Calculated properties

Crystal, Space group, Theory, Result
YIr2Sn, I4/mmm, LDA, volume 17.5 Å³ per atom
V4C3, C2/m, PBEsol, formation energy -0.55 eV per atom
zirconium orthogermanate, Cmmm, PBEsol, hole mass (harmonic mean over directions) 1.696 m_e; shear modulus (Hill average) 107.5 GPa; Young's modulus (Hill average) 277.1 GPa; Poisson's ratio (Hill average) 0.288; longitudinal speed of sound in a polycrystal 7.983 km/s
Mg6Se5S, P-62m, PBEsol, hole mass (harmonic mean over directions) 0.431 m_e; shear modulus (Hill average) 36.53 GPa; Young's modulus (Hill average) 92.54 GPa; highest zone-centre vibration of the computed cell 375.4 cm⁻¹; energy of mixing from MgSe and MgS in the P63/mmc structure 5.799 meV/atom; Poisson's ratio (Hill average) 0.267